Computed values

| Crystal | System | Method | Remark | Hf 4f7/2 core-level binding energy (CLBE, from the surface's pre-adsorption vacuum level, aligned to one measured peak) [eV] |
|---|---|---|---|---|
| hydroxylated monoclinic (-111) HfO2 with surface densities of 2.3 × 10¹⁴ cm⁻² terminal OH, 2.3 × 10¹⁴ cm⁻² bridging OH and 2.3 × 10¹⁴ cm⁻² H2O | surface Hf atom (bonded to 6 O, and to Cl of the adsorbate; 1.9 Å below the adsorbate-free surface's top heavy atom; one of 2 alike) beside reacted SiCl4 (split into Cl3Si (on Hf and O) and Cl (with no bond to the surface)), coverage 0.76 per nm² | PBEsol ΔSCF on r2SCAN+rVV10 geometries | its lab check passed, but had no case like this; its calibration, in a metal, may not carry over; other products may be lower; less sure for a transition metal in a compound | 20.74 |